When glassy Hf0.33La0.3Al0.29Si0.08O1.705 is calculated with r²SCAN+rVV10 (remark: a learned potential made the glass), the harmonic heat capacity (100 K) is 0.155 J/(g K), the harmonic heat capacity (150 K) is 0.228 J/(g K), the harmonic heat capacity (200 K) is 0.285 J/(g K), the harmonic heat capacity (250 K) is 0.329 J/(g K), the harmonic heat capacity (300 K) is 0.362 J/(g K) and the harmonic heat capacity (400 K) is 0.405 J/(g K). When glassy Zr0.21Si0.1Te0.69O2 is calculated with r²SCAN+rVV10 (remark: a learned potential made the glass), the harmonic heat capacity (100 K) is 0.187 J/(g K), the harmonic heat capacity (150 K) is 0.265 J/(g K), the harmonic heat capacity (200 K) is 0.323 J/(g K), the harmonic heat capacity (250 K) is 0.367 J/(g K), the harmonic heat capacity (300 K) is 0.400 J/(g K) and the harmonic heat capacity (400 K) is 0.443 J/(g K). We ran r²SCAN on melt-quenched amorphous Ni0.6Fe0.15B0.25 (remark: a learned potential made the glass) and found that its harmonic heat capacity (500 K) is 0.504 J/(g K) and its harmonic heat capacity (600 K) is 0.513 J/(g K). When glassy In0.38Sn0.36Zn0.26O1.55 is calculated with r²SCAN+rVV10 (remark: a learned potential made the glass), the harmonic heat capacity (500 K) is 0.449 J/(g K) and the harmonic heat capacity (600 K) is 0.463 J/(g K). We ran r²SCAN+rVV10 on amorphous Ga13Te69Se18 (remark: a learned potential made the glass) and found that its harmonic heat capacity (100 K) is 0.180 J/(g K), its harmonic heat capacity (150 K) is 0.201 J/(g K), its harmonic heat capacity (200 K) is 0.210 J/(g K), its harmonic heat capacity (250 K) is 0.215 J/(g K), its harmonic heat capacity (300 K) is 0.218 J/(g K) and its harmonic heat capacity (400 K) is 0.220 J/(g K). When amorphous Sb23Te67Se10 is calculated with r²SCAN+rVV10 (remark: a learned potential made the glass), the harmonic heat capacity (100 K) is 0.174 J/(g K), the harmonic heat capacity (150 K) is 0.190 J/(g K), the harmonic heat capacity (200 K) is 0.196 J/(g K), the harmonic heat capacity (250 K) is 0.199 J/(g K), the harmonic heat capacity (300 K) is 0.201 J/(g K) and the harmonic heat capacity (400 K) is 0.203 J/(g K). When glassy Ge0.23Sb0.23Te0.54 is calculated with r²SCAN+rVV10 (remark: a learned potential made the glass), the harmonic heat capacity (500 K) is 0.218 J/(g K) and the harmonic heat capacity (600 K) is 0.218 J/(g K). We ran r²SCAN+rVV10 on glassy Ge0.05As0.27Se0.68 (remark: a learned potential made the glass) and found that its harmonic heat capacity (500 K) is 0.315 J/(g K) and its harmonic heat capacity (600 K) is 0.317 J/(g K). We ran r²SCAN on melt-quenched amorphous Ca0.7Zr0.2Mg0.1 (remark: a learned potential made the glass; the alloy has partly unmixed) and found that its harmonic heat capacity (500 K) is 0.505 J/(g K) and its harmonic heat capacity (600 K) is 0.507 J/(g K). We ran r²SCAN+rVV10 on amorphous Si75La25 oxide (remark: a learned potential made the glass) and found that its harmonic heat capacity (100 K) is 0.220 J/(g K), its harmonic heat capacity (150 K) is 0.326 J/(g K), its harmonic heat capacity (200 K) is 0.411 J/(g K), its harmonic heat capacity (250 K) is 0.481 J/(g K), its harmonic heat capacity (300 K) is 0.538 J/(g K) and its harmonic heat capacity (400 K) is 0.623 J/(g K). We ran r²SCAN on glassy Ti0.28Mg0.23Cu0.21N0.28 (remark: a learned potential made the glass; the alloy has partly unmixed; some cells are partly ordered) and found that its harmonic heat capacity (500 K) is 0.639 J/(g K) and its harmonic heat capacity (600 K) is 0.653 J/(g K). We ran r²SCAN+rVV10 on glassy Ge0.27Sb0.38S0.35 (remark: a learned potential made the glass) and found that its harmonic heat capacity (100 K) is 0.212 J/(g K), its harmonic heat capacity (150 K) is 0.257 J/(g K), its harmonic heat capacity (200 K) is 0.281 J/(g K), its harmonic heat capacity (250 K) is 0.295 J/(g K), its harmonic heat capacity (300 K) is 0.303 J/(g K) and its harmonic heat capacity (400 K) is 0.311 J/(g K). We ran r²SCAN+rVV10 on glassy Si0.64Zn0.24Ti0.12O1.76 (remark: a learned potential made the glass) and found that its harmonic heat capacity (500 K) is 0.829 J/(g K) and its harmonic heat capacity (600 K) is 0.876 J/(g K). We ran r²SCAN+rVV10 on glassy Zn0.19Te0.81O1.81 (remark: a learned potential made the glass) and found that its harmonic heat capacity (100 K) is 0.193 J/(g K), its harmonic heat capacity (150 K) is 0.264 J/(g K), its harmonic heat capacity (200 K) is 0.316 J/(g K), its harmonic heat capacity (250 K) is 0.354 J/(g K), its harmonic heat capacity (300 K) is 0.382 J/(g K) and its harmonic heat capacity (400 K) is 0.418 J/(g K). We ran r²SCAN+rVV10 on glassy Zr0.36Hf0.35Al0.29O1.855 (remark: a learned potential made the glass) and found that its harmonic heat capacity (100 K) is 0.145 J/(g K), its harmonic heat capacity (150 K) is 0.229 J/(g K), its harmonic heat capacity (200 K) is 0.298 J/(g K), its harmonic heat capacity (250 K) is 0.351 J/(g K), its harmonic heat capacity (300 K) is 0.391 J/(g K) and its harmonic heat capacity (400 K) is 0.442 J/(g K). When glassy Zn0.63Al0.22W0.1Mg0.05O1.31 is calculated with r²SCAN+rVV10 (remark: a learned potential made the glass), the harmonic heat capacity (500 K) is 0.582 J/(g K) and the harmonic heat capacity (600 K) is 0.602 J/(g K). When glassy As0.26Se0.74 is calculated with r²SCAN+rVV10 (remark: a learned potential made the glass), the harmonic heat capacity (500 K) is 0.314 J/(g K) and the harmonic heat capacity (600 K) is 0.316 J/(g K). When amorphous Ti55Ta30Cu15 is calculated with r²SCAN (remark: a learned potential made the glass; some cells are partly ordered), the harmonic heat capacity (100 K) is 0.179 J/(g K), the harmonic heat capacity (150 K) is 0.223 J/(g K), the harmonic heat capacity (200 K) is 0.244 J/(g K), the harmonic heat capacity (250 K) is 0.255 J/(g K), the harmonic heat capacity (300 K) is 0.261 J/(g K) and the harmonic heat capacity (400 K) is 0.268 J/(g K). We ran r²SCAN+rVV10 on glassy Si–B–H (37 at.% Si, 35 at.% B and 28 at.% H, 2.081 g/cc) (remark: a learned potential made the glass) and found that its harmonic heat capacity (500 K) is 1.25 J/(g K) and its harmonic heat capacity (600 K) is 1.34 J/(g K). We ran r²SCAN+rVV10 on glassy Al0.77Zr0.23O1.615 (remark: a learned potential made the glass) and found that its harmonic heat capacity (500 K) is 0.817 J/(g K) and its harmonic heat capacity (600 K) is 0.857 J/(g K). We ran r²SCAN+rVV10 on amorphous Al68Lu32 oxide (remark: a learned potential made the glass) and found that its harmonic heat capacity (500 K) is 0.540 J/(g K) and its harmonic heat capacity (600 K) is 0.564 J/(g K). We ran r²SCAN+rVV10 on glassy C0.69B0.16Si0.15 (2.917 g/cc) (remark: a learned potential made the glass) and found that its harmonic heat capacity (500 K) is 1.20 J/(g K) and its harmonic heat capacity (600 K) is 1.33 J/(g K). We ran r²SCAN+rVV10 on glassy B0.45Si0.32P0.23O1.89 (remark: a learned potential made the glass; the cells have voids) and found that its harmonic heat capacity (500 K) is 1.05 J/(g K) and its harmonic heat capacity (600 K) is 1.13 J/(g K). When amorphous Si69B31 oxynitride with 45% N is calculated with r²SCAN+rVV10 (remark: a learned potential made the glass), the harmonic heat capacity (100 K) is 0.222 J/(g K), the harmonic heat capacity (150 K) is 0.377 J/(g K), the harmonic heat capacity (200 K) is 0.517 J/(g K), the harmonic heat capacity (250 K) is 0.640 J/(g K), the harmonic heat capacity (300 K) is 0.747 J/(g K) and the harmonic heat capacity (400 K) is 0.912 J/(g K). When glassy As0.28Te0.65Se0.07 is calculated with r²SCAN+rVV10 (remark: a learned potential made the glass), the harmonic heat capacity (100 K) is 0.182 J/(g K), the harmonic heat capacity (150 K) is 0.204 J/(g K), the harmonic heat capacity (200 K) is 0.214 J/(g K), the harmonic heat capacity (250 K) is 0.218 J/(g K), the harmonic heat capacity (300 K) is 0.221 J/(g K) and the harmonic heat capacity (400 K) is 0.224 J/(g K). When melt-quenched amorphous Co0.69Y0.24B0.07 is calculated with r²SCAN (remark: a learned potential made the glass), the harmonic heat capacity (100 K) is 0.237 J/(g K), the harmonic heat capacity (150 K) is 0.303 J/(g K), the harmonic heat capacity (200 K) is 0.336 J/(g K), the harmonic heat capacity (250 K) is 0.355 J/(g K), the harmonic heat capacity (300 K) is 0.367 J/(g K) and the harmonic heat capacity (400 K) is 0.379 J/(g K). We ran r²SCAN+rVV10 on amorphous Si62Ca26B12 oxynitride with 41% N (remark: a learned potential made the glass) and found that its harmonic heat capacity (500 K) is 0.944 J/(g K) and its harmonic heat capacity (600 K) is 1.00 J/(g K). We ran r²SCAN+rVV10 on glassy As0.17Sb0.27Te0.5Se0.06 (remark: a learned potential made the glass) and found that its harmonic heat capacity (100 K) is 0.178 J/(g K), its harmonic heat capacity (150 K) is 0.198 J/(g K), its harmonic heat capacity (200 K) is 0.206 J/(g K), its harmonic heat capacity (250 K) is 0.210 J/(g K), its harmonic heat capacity (300 K) is 0.213 J/(g K) and its harmonic heat capacity (400 K) is 0.215 J/(g K). We ran r²SCAN+rVV10 on glassy Ag0.15As0.15Sb0.2Se0.5 (remark: a learned potential made the glass) and found that its harmonic heat capacity (100 K) is 0.208 J/(g K), its harmonic heat capacity (150 K) is 0.239 J/(g K), its harmonic heat capacity (200 K) is 0.253 J/(g K), its harmonic heat capacity (250 K) is 0.260 J/(g K), its harmonic heat capacity (300 K) is 0.264 J/(g K) and its harmonic heat capacity (400 K) is 0.268 J/(g K). When glassy Ge0.35Te0.27Se0.38 is calculated with r²SCAN+rVV10 (remark: a learned potential made the glass), the harmonic heat capacity (100 K) is 0.200 J/(g K), the harmonic heat capacity (150 K) is 0.235 J/(g K), the harmonic heat capacity (200 K) is 0.251 J/(g K), the harmonic heat capacity (250 K) is 0.260 J/(g K), the harmonic heat capacity (300 K) is 0.265 J/(g K) and the harmonic heat capacity (400 K) is 0.270 J/(g K). When glassy Ge0.32Te0.2S0.48 is calculated with r²SCAN+rVV10 (remark: a learned potential made the glass), the harmonic heat capacity (100 K) is 0.225 J/(g K), the harmonic heat capacity (150 K) is 0.284 J/(g K), the harmonic heat capacity (200 K) is 0.318 J/(g K), the harmonic heat capacity (250 K) is 0.340 J/(g K), the harmonic heat capacity (300 K) is 0.353 J/(g K) and the harmonic heat capacity (400 K) is 0.367 J/(g K). We ran r²SCAN+rVV10 on amorphous Al71P29 oxide (remark: a learned potential made the glass) and found that its harmonic heat capacity (100 K) is 0.240 J/(g K), its harmonic heat capacity (150 K) is 0.401 J/(g K), its harmonic heat capacity (200 K) is 0.543 J/(g K), its harmonic heat capacity (250 K) is 0.660 J/(g K), its harmonic heat capacity (300 K) is 0.756 J/(g K) and its harmonic heat capacity (400 K) is 0.895 J/(g K).